DFT results

LAK on r2SCAN geometries gives a Zn atom (bonded to 4 O at 1.92 to 2.13 Å) in amorphous GaZnO_x (Ga/Zn = 1/1) (quenched sample no. 5, free of defects) (remark: such values missed their lab check; a learned potential made the glass; the sign means little, as η is near 1) a C_Q(⁶⁷Zn) of 13.6 MHz.